## In3PAs2 (Pmm2), Se substituting for P, 1 in 4
WC results
remark: doubtful: it includes the strain energy of another functional's geometry
energy of substitution: -0.11 eV

## SrAl2Si2 (P-3m1), Ga substituting for Si, 1 in 12
PBEsol results
energy of substitution: 0.47 eV

## SiGe11 (P3m1), gallium substitutional on silicon (Ga_Si), site fraction 1/4
SevenNet-l3i5 (machine-learned potential) results
energy of substitution: 0.09 eV

## Cr4GaAlC2 (P-6m2), cadmium substitutional on aluminum (Cd_Al), site fraction 1/4
revPBE results
remark: doubtful: it includes the strain energy of another functional's geometry
energy of substitution: 1.21 eV

## CdS (R3m), indium substitutional on cadmium (In_Cd), 1-in-16 doping, with -0.75% equibiaxial strain parallel to (111)
PBEsol results
energy of substitution: 0.77 eV

## Ta2PdS6 (C2/m), antimony substitutional on sulfur (Sb_S) (site 1 of 3), site fraction 1/18
PBE+D3(BJ) results
energy of substitution: 1.98 eV

## BN (P-6m2), Si substituting for B (site 1 of 2), 1 in 18
rev-vdW-DF2 results
energy of substitution: 3.51 eV

## ScVSi2S2 (P4mm), chromium substitutional on vanadium (Cr_V), site fraction 1/4
PW91 results
remark: doubtful: it includes the strain energy of another functional's geometry
energy of substitution: 1.17 eV

## NaLiTa2O6 (R3), cadmium substitutional on lithium (Cd_Li), site fraction 1/4
PET-OMat-S (machine-learned potential) results
energy of substitution: 2.85 eV

## ferroelectric LiNbO3, lead substitutional on lithium (Pb_Li), site fraction 1/8
SevenNet-0 (machine-learned potential) results
energy of substitution: 2.95 eV

## rock salt LiCl, magnesium substitutional on lithium (Mg_Li), site fraction 1/16
LDA results
remark: doubtful: it includes the strain energy of another functional's geometry
energy of substitution: 3.22 eV

## ordered Mg0.5Zn0.5O (Cm), nitrogen substitutional on oxygen (N_O) (site 1 of 8), site fraction 1/16
SevenNet-0+D3(BJ) (machine-learned potential) results
energy of substitution: 5.03 eV

## CaAu2Cd (Fm-3m), Ag substituting for Au, 1 in 16
LDA results
remark: doubtful: it includes the strain energy of another functional's geometry
energy of substitution: 0.60 eV

## WMoSe2Te2 (P3m1), chromium substitutional on tungsten (Cr_W), site fraction 1/4
SCAN results
remark: doubtful: it includes the strain energy of another functional's geometry
energy of substitution: 0.39 eV

## MnCl2 (C2/m), selenium substitutional on chlorine (Se_Cl), site fraction 1/24
rVV10 results
energy of substitution: 2.03 eV

## CGe2Si5 (R3m), gallium substitutional on germanium (Ga_Ge) (site 2 of 2), site fraction 1/8
PBEsol results
remark: doubtful: it includes the strain energy of another functional's geometry
energy of substitution: 0.27 eV

## SiSn (P3m1), Co substituting for Si (next to 1 Si and 3 Sn), 1 in 12
PBEsol results
energy of substitution: 1.11 eV

## ordered AlP0.5As0.5 (R3m), indium substitutional on aluminum (In_Al) (next to 1 As and 3 P), site fraction 1/14
PW91 results
remark: doubtful: it includes the strain energy of another functional's geometry
energy of substitution: 0.71 eV

## Sc2GaAlO6 (R3), tin substitutional on gallium (Sn_Ga), site fraction 1/4
PBEsol results
energy of substitution: 2.57 eV

## MgCd2S3 (P63mc), Hg substituting for Cd (site 2 of 2), 1 in 12
PBE results
energy of substitution: 1.06 eV

## TaSiC2 (P3m1), bismuth substitutional on silicon (Bi_Si), site fraction 1/9
PBEsol results
energy of substitution: 2.96 eV

## TaWS4 (P-6m2), niobium substitutional on tantalum (Nb_Ta), site fraction 1/4
PET-OMat-S (machine-learned potential) results
remark: doubtful: it includes the strain energy of another functional's geometry
energy of substitution: 0.12 eV

## C15b MgCu4Sn, bismuth substitutional on tin (Bi_Sn), site fraction 1/4
PBE results
energy of substitution: 0.59 eV

## ζ′-Au5Sn, aluminum substitutional on tin (Al_Sn), site fraction 1/4
LDA results
remark: doubtful: it includes the strain energy of another functional's geometry
energy of substitution: -0.63 eV

## BeGeAs2 (R3m), Si substituting for Ge, 1 in 7
PBEsol results
remark: doubtful: it includes the strain energy of another functional's geometry
energy of substitution: -0.14 eV

## InAlSbAs (P3m1), zinc substitutional on indium (Zn_In) (next to 3 As and 1 Sb), site fraction 1/9
r2SCAN+rVV10 results
remark: doubtful: it includes the strain energy of another functional's geometry
energy of substitution: -0.02 eV

## WVS4 (P-6m2), antimony substitutional on vanadium (Sb_V), site fraction 1/4
PBE+D3(BJ) results
energy of substitution: 4.32 eV

## GeSi3C (P1), oxygen substitutional on carbon (O_C) (next to 3 Ge and 1 Si), site fraction 1/6
MACE-MPA-0 (machine-learned potential) results
remark: doubtful: it relaxed to a cell whose proportions differ from the given one's by over 8%
energy of substitution: -2.55 eV

## Ta2NbGe6 (C222), titanium substitutional on tantalum (Ti_Ta), site fraction 1/8
LDA results
remark: doubtful: it includes the strain energy of another functional's geometry
energy of substitution: -0.72 eV

## SnGe3Si8 (P3m1), phosphorus substitutional on silicon (P_Si) (site 5 of 8), site fraction 1/24
PET-MAD-S 1.6 (machine-learned potential) results
energy of substitution: 0.22 eV

## Au (Fm-3m), Mn substituting for Au, 1 in 27
SevenNet-l3i5 (machine-learned potential) results
energy of substitution: -0.03 eV

## W3Mo4 (R3m), tantalum substitutional on tungsten (Ta_W) (next to 4 Mo and 4 W), site fraction 1/12
rVV10 results
remark: doubtful: it includes the strain energy of another functional's geometry
energy of substitution: -0.46 eV